Computed values

Within PBEsol, rhombohedral LaScAlGaO$_6$ (R3) is found to have a mean atomic volume of 10.8 Å³/atom.
Al5P4As (R3m) was studied in PBE, where its calculated energy gap equals 1.32 eV.
Within PBE, monoclinic ordered Hf$_{0.5}$Ti$_{0.5}$N (C2) is found to have a DOS within ~0.4 eV of E$_F$ of 0.401 states/eV per atom.
Within mBJ, monoclinic ordered Sn$_{0.5}$Si$_{0.25}$Ge$_{0.25}$O$_2$ (Pm) is found to have a hole effective mass (harmonic mean over directions) of 2.056 m0.
A Cd-for-Co substitution in orthorhombic cobalt ditelluride (CoTe$_2$) (Pnnm) (1 out of 8) was studied in r2SCAN, where its DOS within ~0.4 eV of E$_F$ equals 0.694 states/eV per atom.
Within PBEsol, monoclinic ordered In$_{0.8}$Al$_{0.2}$P$_{0.4}$As$_{0.6}$ (C2) is found to have a mean atomic volume of 25.8 Å³/atom.
Within PBEsol, a 2D slab of monoclinic NbWMoS$_6$ (Cm) (1-layer slab) is found to have a DOS within ~0.2 eV of E$_F$ of 0.369 states/eV per atom.
Within PBEsol, antifluorite dipotassium hexachloroplatinate (Fm$\bar{3}$m) is found to have a calculated direct band gap of 1.722 eV.
Within LDA, a (100) slab of nickel monosilicide (NiSi) (roughly 8 angstroms thick) is found to have a calculated energy gap of 0.00 eV.
A Mn-for-Al substitution (site 2 of 3) in trigonal ordered Ga$_{0.5}$Al$_{0.5}$N (P3m1) (1 out of 12) was studied in PBEsol, where its calculated largest E$_g$ near the Fermi energy equals 1.059 eV and its calculated energy gap between occupied and unoccupied states equals 0.000 eV.
cubic PdAl$_2$ (111) (Fm$\bar{3}$m) (t$_{film}$ = 10.3 Å) was studied in PBE, where its average nearest-neighbor distance equals 2.530 Å, its distance between the top and bottom atomic planes of the slab equals 7.996 Å and its shortest nearest-neighbor distance equals 2.500 Å.
delta-zirconium(II) hydride was studied in PBE, where its DOS within ~0.4 eV of E$_F$ equals 0.389 states/eV per atom.
A neutral Hf-on-Sr antisite in a sheet of SrHfSe6 (32-atom cell) was studied in PBE (remark: doubtful), where its vacuum work function equals 4.73 eV.
rhombohedral SbFeSe$_3$ (R3) was studied in PBEsol, where its lattice parameter a equals 6.733 Å and its lattice parameter c equals 16.92 Å.
Within PBEsol, monoclinic CdSbGaS$_4$ (C2) is found to have a lattice parameter a of 7.764 Å, a b lattice parameter of 11.42 Å, a lattice parameter c of 5.489 Å, a theoretical density of 4.171 g/cm³, an average nearest-neighbor distance of 2.391 Å and an average distance from Sb to its 4 nearest neighbors of 2.652 Å.
A 2D slab of monoclinic ZrSnS$_4$ (P2/m) (2 ML) was studied in PW91, where its electron affinity (EA) equals 6.49 eV.
Within PBE, a neutral As vacancy (site 2 of 4) in In3Ga2PAs4 (Cm) (30-atom cell, from the pure elements) is found to have a formation enthalpy of 2.75 eV.
Mo substituting for Ru in LiBa3Ru2O9 (P63/mmc) (1 in 4) was studied in revPBE (remark: not the ground state; doubtful: it includes the strain energy of another functional's geometry), where its substitutional energy equals -5.18 eV.
A 2D slab of trigonal ZrSSe (P3m1) (2 ML) was studied in r2SCAN, where its electron effective mass m* equals 0.48 m0.
Within r2SCAN, cubic Ba$_2$CaMoO$_6$ (110) (Fm$\bar{3}$m) (t$_{film}$ = 8.8 Å) is found to have a surface formation energy of 1.06 J m-2.
The (100) surface of Ag2Tl2AsCl (Pmn21) (6.9 Å film) was studied in PBE, where its E$_{vac}$ − E$_{VBM}$ equals 4.46 eV.
Within LDA, the (11$\bar{2}$0) surface of rhombohedral cesium dichloroiodate (CsICl$_2$) (R$\bar{3}$m) (t$_{film}$ = 9.0 Å) is found to have a surface formation energy of 0.15 J m-2.
orthorhombic calcium zirconium trioxide (CaZrO$_3$) (Imma) was studied in PBE, where its hole effective mass (harmonic mean over directions) equals 1.006 m0.
A neutral Ta-on-Mo antisite in hexagonal TaMoS$_4$ (P$\bar{6}$m2) (24 atoms per supercell, pure elements as reference) was studied in PBE+D3(BJ), where its formation enthalpy equals -0.57 eV.
Within r2SCAN, neutral interstitial O in orthorhombic Ti$_4$CN$_3$ (Cmmm) (32 atoms per supercell, pure elements as reference) is found to have a formation enthalpy of 1.83 eV.
monoclinic AgS (010) (C2/c) (t$_{film}$ = 8.5 Å) was studied in PBEsol, where its DOS within ~0.2 eV of E$_F$ equals 0.628 states/eV per atom.
The (100) surface of ZrTiO4 (P21) (9.9 Å film) was studied in revTPSS, where its E$_{vac}$ − E$_{VBM}$ equals 7.28 eV.
Within PBEsol, a neutral N interstitial in hexagonal HfTaN$_2$ (P$\bar{6}$m2) (36-atom host supercell) is found to have a DOS within ~0.4 eV of E$_F$ of 0.295 states/eV per atom.
F substituting for C in TaC (I4/mmm) (under -2% of biaxial strain in the (001) plane, 1 in 16) was studied in PBE (remark: doubtful: the k-mesh, or the interpolation on it, may be too coarse), where its DOS within ~0.4 eV of E$_F$ equals 0.308 states/eV per atom.
A Zr-for-Sc substitution in C15 ScIr$_2$ (1 out of 8) was studied in PBE, where its substitutional energy equals 0.09 eV.
A neutral Cd-on-Os antisite (next to 5 Cd, 4 Os and 4 Si) in monoclinic Os$_4$Cd$_3$Si$_3$ (C2/m) (30 atoms per supercell, pure elements as reference) was studied in r2SCAN, where its formation enthalpy equals -0.06 eV.
Within LDA, orthorhombic PdNiSi$_2$ (010) (Pmn2$_1$) (t$_{film}$ = 16.1 Å) (remark: doubtful: it includes the strain energy of another functional's geometry) is found to have a surface formation energy of 2.07 J m-2.